DFT results

With HSE, we obtain for CdO$_{5}$Se$_{2}$ (C2/c) a calculated VBM–CBM gap of 4.6 eV.